Calculated properties

Within HSE06, AgCu2TaSe4 [Pma2, orthorhombic] is found to have a calculated least direct gap of 2.46 eV.
SiAs2 [Pnma, orthorhombic] was studied in r2SCAN, where its density equals 4.02 g/cm³, its energy above competing phases equals -33 meV/atom and its cohesive energy equals 3.58 eV/atom. When SiAs2 (Pbam) is measured, the density is 4.3 g/cm³.